Calculated properties

| formula | case | theory | remark | energy of molecular adsorption, with negative values meaning bound [eV] |
|---|---|---|---|---|
| methylated amorphous SiO$_{2}$ with 2.8 Si-CH$_{3}$/nm² and 1.4 OH/nm² (model of SiOCH) | tricarbonyl(trimethylenemethane)ruthenium adsorbed on a full inhibitor layer of HCOOH (bound by HCOOH + OH* → CHO2* + H2O; 1.4 per nm²), 1.45 nm² supercell | ωB97M-V//r2SCAN+rVV10 | not checked against measurements; one patch of a glass that a learned potential made; the slab may have a lower form | -0.56 |